First-principles data

transition-state theory on r²SCAN+rVV10 run on La2Si2O7 (amorphous), reaction Si-O + CH3OH → Si-OCH3 + H-O of one molecule with one Si-O bond, at one 1.63 Å bond picked for a low transition state and for a low product, with the attacked Si bonded to 4 O, and the leaving O to 1 Si and 2 La at angles of 100° and 130° to the bond (remark: not checked against measurements; a learned potential made the glass; other bonds change too; may be several orders of magnitude too high; the search is unsure in glasses with a metal; the highest of 2 saddles; includes a lasting rearrangement of the glass; no tunnelling or back reaction) finished: log10 of the reaction rate per bond in s⁻¹ at 25 °C, in equilibrium with the gas at 1 bar = 4.3
r2SCAN run on non-crystalline In-Ga oxide of metal composition In:Ga = 3:1, O atom (of a hydroxyl; neighbours In at 2.29 Å (which has 6 O), In at 2.40 Å (6 O), In at 2.44 Å (6 O); H at 0.981 Å; 0.98 Å from the defect) at interstitial H (charge +1; as a hydroxyl; nearest metals In at 2.5 Å, In at 2.7 Å, In at 2.9 Å, In at 3.2 Å and In at 3.3 Å) (remark: not checked against measurements; a learned potential made the glass; without the cell's charged background, about 0.2 eV higher per unit of positive charge; with the core hole its sign may differ) finished: initial-state O 1s core-level binding energy shift relative to the O average in the defect-free film = 0.78 eV, O 1s binding energy shift in the initial-state approximation, relative to the same atom without the defect = 0.85 eV
HISS run on O-vacancy defect near the interface between SiO2 and Si(001), 0.0 Å into the Si from interface 1, total charge 0, reaction: among the atoms of Si-Si + HCl, a step that breaks Si-Si and Cl-H and forms Si-H, Si-H and Si-Cl (remark: one path at one site in one model; not checked against measurements) finished: EIS relative to neutral site + HCl(g) = 0.89 eV, relative energy of the final state (zero: separated neutral site and HCl gas molecule) = 1.52 eV
DD-PBE0 run on an O vacancy in amorphous In-Ga-Zn oxide (In:Ga:Zn = 1:3:6), 32 sampled sites that can trap electrons, Fermi level at the conduction band minimum (remark: a learned potential made the glass; not checked against measurements) finished: percentage of sites favoring the +2 charge state energetically = 6 %
r²SCAN on r²SCAN+rVV10 geometries run on Na2Si2O5 (amorphous), one He atom, at one cell's bottleneck, in a ring of 4 Na, 1 Si and 5 O atoms, centred 1.21 Å from the nearest atom of the undisturbed glass, closest contact He to Na 1.92 Å (remark: not checked against measurements; a learned potential made the glass; bonds of the glass change) finished: activation energy for permeation, from the gas phase to the top of the easiest path through the glass = 0.63 eV, migration energy Em (deepest site to the peak of the lowest-barrier path across the glass) = 0.61 eV
rev-vdW-DF2//r²SCAN+rVV10 run on SiMe3Cl adsorbed on Ge(111), with one Cl on each top Ge atom, undissociated, 0.80 molecules/nm² (remark: not checked against measurements) finished: E_slab+ads − E_slab − E_ads,free = -0.29 eV
HSE06 run on InP (indium phosphide), Se_P-Vac_In associate, charge -1, spin 1/2, about Cs symmetry, nucleus: P with 3 In at 2.51 to 2.53 Å, 4.02 Å from the atom with the most spin, mean of 2 alike (remark: the isotropic part lacks core polarization) finished: weakest principal phosphorus-31 hyperfine coupling = 50.2 MHz, intermediate-magnitude principal value of the ³¹P hyperfine tensor = 50.7 MHz, largest-magnitude eigenvalue of A(³¹P) = 70.2 MHz
B3LYP-D4/C-PCM run on the aqueous cleavage of the Si-O bond of Si(OH)3-OH by OH⁻, no further explicit waters, etchant at 1 mol/L, associative path (remark: this method missed its lab check; with so few waters the barrier may be far off) finished: G(top) − G(bottom) at 25 °C for the two points that set the ωB97M-V barrier = 68.8 kJ mol⁻¹
r2SCAN run on amorphous 2:1:3 indium-gallium-zinc oxide, O atom (of a hydroxyl; neighbours Ga at 1.98 Å (which has 4 O), Zn at 2.25 Å (5 O), In at 2.29 Å (6 O); H at 0.975 Å; 0.97 Å from the defect) at interstitial H (charge +1; as a hydroxyl; nearest metals Ga at 2.4 Å, Zn at 2.6 Å, Zn at 2.7 Å, In at 2.7 Å and Ga at 3.0 Å) (remark: not checked against measurements; a learned potential made the glass; without the cell's charged background, about 0.2 eV higher per unit of positive charge; with the core hole its sign may differ) finished: initial-state O 1s core-level binding energy shift relative to the O average in the defect-free film = 1.10 eV, O 1s binding energy shift in the initial-state approximation, relative to the same atom without the defect = 1.20 eV
PBEsol run on bare Mo(110), band of the antisymmetric C-H stretch of CH3 bonded to Al and Mo (one mode per cell) at the reacting site after the step AlMe3 → AlMe2* + Me*, 1.1 nm² cell (remark: not checked against measurements; the product may have lower forms) finished: out-of-plane IR intensity per cell = 0.1 km/mol
r2SCAN run on cubic Y2O3 (Ia-3), interstitial H, net spin 1 μB at charge 0 and 0 μB at charge -1, in a metastable form at charge 0 (remark: one charge is never the lowest (negative U); from an extrapolated curve; such barriers missed their lab check, and real ones can be far lower) finished: Eb (Marcus), electron capture, q = 0 = 1.10 eV
PBE0-D3(BJ) on r²SCAN+rVV10 geometries run on a-SiBCN (8 at.% H, Si28B24N54C8H10 supercell), reaction Si-C + CH3OH → Si-OCH3 + H-C of one molecule with one Si-C bond, one reaction site chosen for its low-lying saddle point, scissile bond 1.82 Å, target Si with a first shell of 3 N and 1 C, leaving C with 1 B and 2 Si at 106° and 133° to the scissile bond (remark: the glass is a bond-switching model; this glass's gap and easiest reactions may be those of defects) finished: calculated Eg(Γ) before the molecule arrives = 3.94 eV, calculated cell bandgap at the Γ point with the molecule adjacent, prior to reaction = 3.95 eV
DD-PBE0 on HSE06 geometries run on monoclinic hafnia, Sc_Hf-Zr_Hf associate, charge +1, spin 1, about C1 symmetry, nucleus: Sc with 7 O at 2.11 to 2.21 Å, part of the defect, 2.16 Å from the atom with the most spin finished: atomic spin population (Voronoi partitioning) = -0.015 electrons
r²SCAN on HSE06 geometries run on ZnO (zinc oxide), Cu_Zn-Sn_Zn associate, charge +2, spin 1/2, about C1 symmetry, nucleus: Cu with 4 O at 1.89 to 2.30 Å, part of the defect and with the most spin (remark: not checked against measurements) finished: CQ(⁶³Cu) = 74.6 MHz
RPBE on rescaled r²SCAN geometries run on IrSi (iridium monosilicide) (Pnma, No. 62), unsupported nanowire of diameter 0.86 nm with its axis along [001], made, 26 atoms/cell, cell formula Ir13Si13 finished: DOS at EF = 0.479 states/(eV atom)
PBEsol run on uncovered (111) face of iridium, band of the rock of CH3 bonded to Ir (mixed with the rock of CH3 bonded to Ga; 2 modes per cell) at the reacting site after the step GaMe3 → GaMe2* + Me*, supercell cross-section 1.0 nm² (remark: not checked against measurements; the product may have lower forms) finished: out-of-plane IR intensity per cell = 1.1 km/mol